Simulation summary

Compound	System	Functional	Remark	Conduction-band offset from the electrode Fermi level (P away from the interface) [eV]	n-type Schottky barrier with polarisation pointing towards the interface [eV]	Schottky barrier for holes Φ_Bp (P away from the contact) [eV]	p-type Schottky barrier with polarisation pointing towards the interface [eV]
a shorted capacitor of polar (Pca21) Hf0.5Zr0.5O2 (001) between O-ended RuO2(100) electrodes	8 cation planes thick, ordered alloy, rutile RuO2 strained to fit the film, abrupt single-domain model, polarization counted from cubic fluorite, with 1/2 O added for each outermost cation at its top interface, polarized toward the top interface	RPBE on r²SCAN+rVV10 geometries	the same calculation in HSE06 missed its lab check	3.25	3.70	0.94	0.49
tetragonal P4mm PbTiO₃(001) slab between two Co-terminated CoAl(001) contacts held at the same potential	16 cation planes thick, ending in TiO₂ below and PbO above, CsCl-type CoAl strained to fit the film, abrupt single-domain model, polarized away from the top interface	PBEsol on r²SCAN+rVV10 geometries	the same calculation in HSE06 missed its lab check; sensitive to spin; carriers spilled into the film in r2SCAN+rVV10, so barriers and fields reflect a pinned band edge, not the interface	0.52	-0.36	1.13	2.02
a shorted capacitor of polar (Pca21) Hf0.5Zr0.5O2 (111) between Ru(0001) electrodes	6 cation planes thick, ordered alloy, hcp Ru strained to fit the film, abrupt single-domain model, polarization counted from cubic fluorite, with Sr in place of all the outermost cations and 1 O removed for each outermost cation at its top interface, polarized toward the top interface	PBEsol with a finer k-mesh on r²SCAN+rVV10 geometries	the same calculation in HSE06 missed its lab check; rough, as the potential in the film isn't linear	1.42	2.41	2.68	1.69
MFM capacitor at 0 V (ferroelectric: tetragonal P4mm KNbO₃ (001), both electrodes: Ag (001))	17 cation planes thick, ending in NbO2, fcc Ag strained to fit the film, started as one domain, polarity named as it started	LDA on r²SCAN+rVV10 geometries	the same calculation in HSE06 missed its lab check; the film split into two opposed domains, so its polarization and field are only means; sensitive to the k-mesh; carriers spilled into the film in r2SCAN+rVV10, so barriers and fields reflect a pinned band edge, not the interface; rough, as the potential in the film isn't linear	-0.51	-0.46	1.99	1.95